Computed values

acetylacetone (enol) adsorbed on GaAs(100)-(2×2), ending in As dimers with one H each, coverage 0.78 per nm², intact
functional: r²SCAN+rVV10
closest nonbonded contact between adsorbate O and surface As: 3.05 angstrom